{"formula": "Ti", "sg": "P6₃/mmc", "case": "randomly placed interstitial B atoms, defect-to-lattice-site ratio 12.0:100, frozen ions, orientationally averaged", "xc": "LDA + Kubo-Greenwood on PBEsol geometries", "remark": "not checked against measurements; the lattice partly rebuilt itself on relaxing; a cell changed shape, which a film might not allow", "electrical resistivity in the T → 0 limit [uOhm cm]": 159, "ratio of residual resistivity ρ0 to defect content [μΩ cm per % of sites]": 13}
{"formula": "TiSi", "sg": "Pnma", "case": "randomly placed Ti atoms on Si sites, c = 6.2/100 per lattice site, or 12% relative to Si sites only, static ions, directional average", "xc": "PBEsol + Kubo-Greenwood", "remark": "not checked against measurements; may be somewhat high, as the method gives the perfect crystal a resistivity too; the host has few or slow carriers, so it may be off severalfold; run without spin, though such a defect may be magnetic", "electrical resistivity in the T → 0 limit [uOhm cm]": 169, "ratio of residual resistivity ρ0 to defect content [μΩ cm per % of sites]": 27}
{"formula": "NbSi₂", "sg": "P6₂22", "case": "randomly placed Si vacancies, c = 12.2/100 per lattice site, or 18% relative to Si sites only, static ions, directional average", "xc": "LDA + Kubo-Greenwood on PBEsol geometries", "remark": "not checked against measurements; many defects may have changed form on relaxing; not fully relaxed", "electrical resistivity in the T → 0 limit [uOhm cm]": 193, "ratio of residual resistivity ρ0 to defect content [μΩ cm per % of sites]": 16}
{"formula": "VSi₂", "sg": "P6₂22", "case": "randomly placed V atoms on Si sites, c = 3.2/100 per lattice site, or 5% relative to Si sites only, static ions, directional average", "xc": "r2SCAN + Kubo-Greenwood on PBEsol geometries", "remark": "not checked against measurements; the host has few or slow carriers, so it may be off severalfold", "electrical resistivity in the T → 0 limit [uOhm cm]": 119, "ratio of residual resistivity ρ0 to defect content [μΩ cm per % of sites]": 37}
{"formula": "Rh", "sg": "Fm-3m", "case": "randomly placed Al atoms on Rh sites, defect-to-lattice-site ratio 2.9:100, frozen ions, orientationally averaged", "xc": "LDA + Kubo-Greenwood on PBEsol geometries", "remark": "not checked against measurements", "electrical resistivity in the T → 0 limit [uOhm cm]": 9.6, "ratio of residual resistivity ρ0 to defect content [μΩ cm per % of sites]": 3.3}
{"formula": "ZrN", "sg": "Fm-3m", "case": "randomly placed Si atoms on Zr sites, c = 12.0/100 per lattice site, or 24% relative to Zr sites only, static ions, directional average", "xc": "LDA + Kubo-Greenwood on PBEsol geometries", "remark": "not checked against measurements; the lattice partly rebuilt itself on relaxing", "electrical resistivity in the T → 0 limit [uOhm cm]": 161, "ratio of residual resistivity ρ0 to defect content [μΩ cm per % of sites]": 13}
{"formula": "W₂N", "sg": "I4₁/amd", "case": "randomly placed W vacancies, c = 3.1/100 per lattice site, or 5% relative to W sites only, static ions, directional average", "xc": "LDA + Kubo-Greenwood on PBEsol geometries", "remark": "not checked against measurements", "electrical resistivity in the T → 0 limit [uOhm cm]": 80.8, "ratio of residual resistivity ρ0 to defect content [μΩ cm per % of sites]": 26}
{"formula": "RuAl", "sg": "Pm-3m", "case": "randomly placed interstitial N atoms, defect-to-lattice-site ratio 6.1:100, frozen ions, orientationally averaged", "xc": "LDA + Kubo-Greenwood on PBEsol geometries", "remark": "not checked against measurements", "electrical resistivity in the T → 0 limit [uOhm cm]": 28.6, "ratio of residual resistivity ρ0 to defect content [μΩ cm per % of sites]": 4.7}
{"formula": "amorphous Ta54C36N10", "case": "melt-quenched, atoms at rest", "xc": "r2SCAN + Kubo-Greenwood on PBEsol geometries", "remark": "this method missed its lab check on glasses; some light atoms bonded to each other; one sample is partly crystalline; a learned potential made the glass", "residual (temperature-independent) part of the resistivity [uOhm cm]": 215}
{"formula": "CoAl", "sg": "Pm-3m", "case": "randomly placed Co atoms on Al sites, 6.1 per 100 lattice sites, i.e. 12% of the Al sublattice, ferromagnetic initialization, static lattice, directionally averaged, two-current model", "xc": "PBEsol + Kubo-Greenwood", "remark": "not checked against measurements; spin mixing could raise it", "electrical resistivity in the T → 0 limit [uOhm cm]": 90.4, "ratio of residual resistivity ρ0 to defect content [μΩ cm per % of sites]": 15}
{"formula": "Pd₂Si", "sg": "P-62m", "case": "randomly placed Si atoms on Pd sites, c = 3.2/100 per lattice site, or 5% relative to Pd sites only, static ions, directional average", "xc": "LDA + Kubo-Greenwood on PBEsol geometries", "remark": "not checked against measurements; part may come from the host's own distortion; a cell changed shape, which a film might not allow", "electrical resistivity in the T → 0 limit [uOhm cm]": 114, "ratio of residual resistivity ρ0 to defect content [μΩ cm per % of sites]": 36}
{"formula": "IrAl", "sg": "Pm-3m", "case": "antisite disorder, chemical long-range order 0.00 on a scale from 0 for random to 1 for ordered, stationary atoms, mean over directions", "xc": "LDA + Kubo-Greenwood on PBEsol geometries", "remark": "not checked against measurements; the lattice partly rebuilt itself on relaxing; a cell changed shape, which a film might not allow", "electrical resistivity in the T → 0 limit [uOhm cm]": 222}
{"formula": "Ru2Al3", "sg": "I4/mmm", "case": "antisite disorder, long-range order parameter 0.75, where 1 is ordered and 0 random, atoms at rest, averaged over directions", "xc": "LDA + Kubo-Greenwood on PBEsol geometries", "remark": "not checked against measurements; the true value may be far higher, owing to localization; run without spin, though such a defect may be magnetic", "electrical resistivity in the T → 0 limit [uOhm cm]": 282}
{"formula": "W", "sg": "Im-3m", "case": "randomly placed interstitial O atoms, defect-to-lattice-site ratio 6.0:100, frozen ions, orientationally averaged", "xc": "PBEsol + Kubo-Greenwood", "remark": "not checked against measurements; spin-orbit coupling, which is left out, would probably raise it", "electrical resistivity in the T → 0 limit [uOhm cm]": 49.6, "ratio of residual resistivity ρ0 to defect content [μΩ cm per % of sites]": 8.3}
{"formula": "Ta₄₅Si₃₀N₂₅ (amorphous)", "case": "quenched from the melt, no thermal motion", "xc": "LDA + Kubo-Greenwood on PBEsol geometries", "remark": "the same calculation in r2SCAN missed its lab check on glasses; a learned potential made the glass", "residual (temperature-independent) part of the resistivity [uOhm cm]": 215}
{"formula": "OsSi (amorphous)", "case": "quenched from the melt, no thermal motion", "xc": "PBEsol + Kubo-Greenwood", "remark": "the same calculation in r2SCAN missed its lab check on glasses; the true value may be far higher, owing to localization; not fully relaxed; a learned potential made the glass", "residual (temperature-independent) part of the resistivity [uOhm cm]": 358}
{"formula": "OsAl", "sg": "Pm-3m", "case": "randomly placed Os vacancies, c = 6.1/100 per lattice site, or 12% relative to Os sites only, static ions, directional average", "xc": "LDA + Kubo-Greenwood on PBEsol geometries", "remark": "not checked against measurements; spin-orbit coupling, which is left out, would probably raise it", "electrical resistivity in the T → 0 limit [uOhm cm]": 47.0, "ratio of residual resistivity ρ0 to defect content [μΩ cm per % of sites]": 7.7}
{"formula": "amorphous W54Si36N10", "case": "melt-quenched, atoms at rest", "xc": "r2SCAN + Kubo-Greenwood on PBEsol geometries", "remark": "this method missed its lab check on glasses; a learned potential made the glass", "residual (temperature-independent) part of the resistivity [uOhm cm]": 205}
{"formula": "Al", "sg": "Fm-3m", "case": "randomly placed interstitial N atoms, defect-to-lattice-site ratio 5.8:100, frozen ions, orientationally averaged", "xc": "LDA + Kubo-Greenwood on PBEsol geometries", "remark": "not checked against measurements", "electrical resistivity in the T → 0 limit [uOhm cm]": 19.1, "ratio of residual resistivity ρ0 to defect content [μΩ cm per % of sites]": 3.3}
{"formula": "TiSi2", "sg": "Fddd", "case": "randomly placed P atoms on Si sites, 11.9 per 100 lattice sites, or 18% of the Si sites, atoms at rest, averaged over directions", "xc": "r2SCAN + Kubo-Greenwood on PBEsol geometries", "remark": "not checked against measurements; over 15% unsure, as the sampled cells differ; the extrapolation to zero broadening is over 20% unsure", "electrical resistivity in the T → 0 limit [uOhm cm]": 16.3, "ratio of residual resistivity ρ0 to defect content [μΩ cm per % of sites]": 1.4}
{"formula": "TiN", "sg": "Fm-3m", "case": "randomly placed Cl atoms on N sites, c = 2.9/100 per lattice site, or 6% relative to N sites only, static ions, directional average", "xc": "PBEsol + Kubo-Greenwood", "remark": "not checked against measurements", "electrical resistivity in the T → 0 limit [uOhm cm]": 30.2, "ratio of residual resistivity ρ0 to defect content [μΩ cm per % of sites]": 10}
{"formula": "WC", "sg": "P-6m2", "case": "randomly placed B atoms on C sites, c = 2.9/100 per lattice site, or 6% relative to C sites only, static ions, directional average", "xc": "LDA + Kubo-Greenwood on PBEsol geometries", "remark": "not checked against measurements; over 15% unsure, as the sampled cells differ; the extrapolation to zero broadening is over 20% unsure", "electrical resistivity in the T → 0 limit [uOhm cm]": 9.8, "ratio of residual resistivity ρ0 to defect content [μΩ cm per % of sites]": 3.3}
{"formula": "Ni2Al3", "sg": "P-3m1", "case": "randomly placed interstitial O atoms, 12.0 per 100 lattice sites, begun on the site that a DFT search chose, atoms at rest, averaged over directions", "xc": "LDA + Kubo-Greenwood on PBEsol geometries", "remark": "not checked against measurements; the interstitials may not be on their most stable site; another site could change it twofold or more; many interstitials left their starting site; not fully relaxed", "electrical resistivity in the T → 0 limit [uOhm cm]": 137, "ratio of residual resistivity ρ0 to defect content [μΩ cm per % of sites]": 11}
{"formula": "Mo", "sg": "Im-3m", "case": "randomly placed interstitial H atoms, defect-to-lattice-site ratio 12.0:100, frozen ions, orientationally averaged", "xc": "PBEsol + Kubo-Greenwood", "remark": "not checked against measurements", "electrical resistivity in the T → 0 limit [uOhm cm]": 9.6, "ratio of residual resistivity ρ0 to defect content [μΩ cm per % of sites]": 0.80}
{"formula": "ZrSi", "sg": "Cmcm", "case": "randomly placed Si atoms on Zr sites, c = 6.2/100 per lattice site, or 12% relative to Zr sites only, static ions, directional average", "xc": "r2SCAN + Kubo-Greenwood on PBEsol geometries", "remark": "not checked against measurements; many defects may have changed form on relaxing; not fully relaxed", "electrical resistivity in the T → 0 limit [uOhm cm]": 147, "ratio of residual resistivity ρ0 to defect content [μΩ cm per % of sites]": 24}
{"formula": "amorphous Ir80Al20", "case": "melt-quenched, atoms at rest", "xc": "PBEsol + Kubo-Greenwood", "remark": "the same calculation in r2SCAN missed its lab check on glasses; a learned potential made the glass", "residual (temperature-independent) part of the resistivity [uOhm cm]": 118}
{"formula": "PtAl", "sg": "P2₁3", "case": "randomly placed Al vacancies, c = 6.2/100 per lattice site, or 12% relative to Al sites only, static ions, directional average", "xc": "LDA + Kubo-Greenwood on PBEsol geometries", "remark": "not checked against measurements; may be somewhat high, as the method gives the perfect crystal a resistivity too; the host has few or slow carriers, so it may be off severalfold; spin-orbit coupling, which is left out, would probably lower it", "electrical resistivity in the T → 0 limit [uOhm cm]": 75.9, "ratio of residual resistivity ρ0 to defect content [μΩ cm per % of sites]": 12}
{"formula": "HfN", "sg": "Fm-3m", "case": "randomly placed N vacancies, 2.9 per 100 lattice sites, or 6% of the N sites, atoms at rest, averaged over directions", "xc": "r2SCAN + Kubo-Greenwood on PBEsol geometries", "remark": "not checked against measurements", "electrical resistivity in the T → 0 limit [uOhm cm]": 30.4, "ratio of residual resistivity ρ0 to defect content [μΩ cm per % of sites]": 11}
{"formula": "Ta2N", "sg": "P-3m1", "case": "randomly placed N vacancies, 12.1 per 100 lattice sites, or 36% of the N sites, atoms at rest, averaged over directions", "xc": "r2SCAN + Kubo-Greenwood on PBEsol geometries", "remark": "not checked against measurements; a cell changed shape, which a film might not allow", "electrical resistivity in the T → 0 limit [uOhm cm]": 128, "ratio of residual resistivity ρ0 to defect content [μΩ cm per % of sites]": 11}
{"formula": "Ru₃₅Si₆₅ (amorphous)", "case": "quenched from the melt, no thermal motion", "xc": "LDA + Kubo-Greenwood on PBEsol geometries", "remark": "the same calculation in r2SCAN missed its lab check on glasses; the true value may be far higher, owing to localization; such Si-rich glasses come out far too low; a learned potential made the glass", "residual (temperature-independent) part of the resistivity [uOhm cm]": 608}
{"formula": "Ta", "sg": "Im-3m", "case": "randomly placed interstitial C atoms, defect-to-lattice-site ratio 6.0:100, frozen ions, orientationally averaged", "xc": "PBEsol + Kubo-Greenwood", "remark": "not checked against measurements", "electrical resistivity in the T → 0 limit [uOhm cm]": 29.6, "ratio of residual resistivity ρ0 to defect content [μΩ cm per % of sites]": 4.9}
{"formula": "Cu", "sg": "Fm-3m", "case": "randomly placed Ru atoms on Cu sites, defect-to-lattice-site ratio 2.9:100, frozen ions, orientationally averaged", "xc": "PBEsol + Kubo-Greenwood", "remark": "not checked against measurements; over 15% unsure, as the sampled cells differ", "electrical resistivity in the T → 0 limit [uOhm cm]": 23.3, "ratio of residual resistivity ρ0 to defect content [μΩ cm per % of sites]": 8.1}